{"compound": "amorphous InGaZnO4 with a low mass density of 5.24 g cm⁻³", "system": "O atom (of a hydroxyl; neighbours Zn at 1.95 Å (which has 4 O), Zn at 2.07 Å (4 O), In at 2.35 Å (6 O); H at 0.969 Å; 0.97 Å from the defect) at interstitial H (charge +1; as a hydroxyl; nearest metals Zn at 2.4 Å, Zn at 2.5 Å, In at 2.7 Å, Ga at 3.5 Å and In at 3.6 Å)", "method": "HSE06 on r2SCAN geometries", "remark": "such values missed their lab check; a learned potential made the glass", "¹⁷O quadrupolar coupling constant C_Q [MHz]": -6.50, "electric field gradient asymmetry parameter": 0.31}